Simulation summary

r2SCAN+rVV10 gives a full inhibitor layer of benzotriazole (bound by benzotriazole + OH* → C6H4N3* + H2O) on amorphous HfO2 surface bearing 6.7 OH groups per nm² (4.2 molecules per nm² in a 1.19 nm² surface cell) (remark: this method missed its lab check on layers' densities and losses; one patch of a glass that a learned potential made) an average ΔE of reaction per molecule of -0.38 eV and a reaction energy for re-adsorption of the most weakly bound molecule of -0.11 eV.
r2SCAN+rVV10 gives a full inhibitor layer of C6H6 (bound by C6H6 → C6H5* + ½ H2) on clean tungsten (110) surface (2.7 molecules per nm² in a 1.48 nm² surface cell) (remark: this method missed its lab check on layers' densities and losses) an average ΔE of reaction per molecule of -1.83 eV and a reaction energy for re-adsorption of the most weakly bound molecule of -1.54 eV.
RPBE//r2SCAN+rVV10 gives a full inhibitor layer of butanoic acid (bound by nPrCOOH → C4H7O* + O* + ½ H2) on clean molybdenum (110) surface (3.9 molecules per nm² in a 1.54 nm² surface cell) (remark: r2SCAN+rVV10 missed its lab check on layers' densities and losses; the first product reacted further) an average ΔE of reaction per molecule of -1.70 eV and a reaction energy for re-adsorption of the most weakly bound molecule of -0.64 eV.
optB88-vdW//r2SCAN+rVV10 gives a full inhibitor layer of bis(dimethylamino)dimethylsilane (bound by SiMe2(NMe2)2 + H* → SiC4H12N* + C2H7N) on β-Si3N4(0001) with mixed OH/NH termination (6.0 and 6.0 groups per nm², respectively) (2.0 molecules per nm² in a 1.50 nm² surface cell) (remark: r2SCAN+rVV10 missed its lab check on layers' densities and losses; the slab has a lower form) an average ΔE of reaction per molecule of -1.28 eV and a reaction energy for re-adsorption of the most weakly bound molecule of -1.48 eV.
optB88-vdW//r2SCAN+rVV10 gives a full inhibitor layer of 1,2-ethanedithiol (bound by ethanedithiol → C2H5S2* + ½ H2) on bare Ru(0001) (1.57 nm² cell, 3.2 molecules per nm²) (remark: r2SCAN+rVV10 missed its lab check on layers' densities and losses) an average ΔE of reaction per molecule of -2.94 eV and a reaction energy for re-adsorption of the most weakly bound molecule of -2.73 eV.
r2SCAN+rVV10 predicts that a full inhibitor layer of (dimethylamino)trimethylsilane (bound by SiMe3(NMe2) → SiC5H14N* + ½ H2) on clean copper (110) surface (1.9 molecules per nm² in a 1.08 nm² surface cell) (remark: this method missed its lab check on layers' densities and losses) has an average ΔE of reaction per molecule of -0.92 eV and a reaction energy for re-adsorption of the most weakly bound molecule of -0.83 eV.
rev-vdW-DF2//r2SCAN+rVV10 gives a full inhibitor layer of (diethylamino)trimethylsilane (bound by SiMe3(NEt2) + H* → SiC3H9* + C4H11N) on amorphous Al2O3 surface bearing 7.2 OH groups per nm² (2.7 molecules per nm² in a 1.11 nm² surface cell) (remark: r2SCAN+rVV10 missed its lab check on layers' densities and losses; one patch of a glass that a learned potential made; the slab has a lower form; this layer may not form) an average ΔE of reaction per molecule of -0.99 eV and a reaction energy for re-adsorption of the most weakly bound molecule of -0.89 eV.
ωB97M-V//r2SCAN+rVV10 gives a full inhibitor layer of 1-hexyne (bound by BuCCH + H* → C6H11*) on amorphous SiO2 surface bearing 4.1 OH groups per nm² (3.4 molecules per nm² in a 1.45 nm² surface cell) (remark: r2SCAN+rVV10 missed its lab check on layers' densities and losses; one patch of a glass that a learned potential made; the slab has a lower form; this layer may not form) an average ΔE of reaction per molecule of -1.66 eV and a reaction energy for re-adsorption of the most weakly bound molecule of -1.55 eV.